Calculated properties

Q: What does r²SCAN+rVV10 give for orthorhombic LaBiZnO₄ (Pca2₁)?
A: The crystallographic density Dx is 7.37 g/cc, the decomposition energy (negative if stable) is 136 meV/atom and the atomisation energy per atom is 5.02 eV per atom.

Q: What does DFT-r2SCAN give for orthorhombic SnGe₂ (Imm2)?
A: The crystallographic density Dx is 5.47 g/cc, the decomposition energy (negative if stable) is 38 meV/atom, the atomisation energy per atom is 3.64 eV per atom and the electronic DOS g(EF) is 0.01 per eV per atom.

Task: estimate the DFT-r2SCAN result for monoclinic Ta₂MoN₅ (C2).
Answer: crystallographic density Dx 8.74 g/cc, decomposition energy (negative if stable) 78 meV/atom and atomisation energy per atom 6.62 eV per atom

Task: estimate the DFT-r2SCAN result for orthorhombic Mn₃ReN₄ (I222).
Answer: crystallographic density Dx 7.05 g/cc, decomposition energy (negative if stable) 25 meV/atom, atomisation energy per atom 4.98 eV per atom and electronic DOS g(EF) 0.10 per eV per atom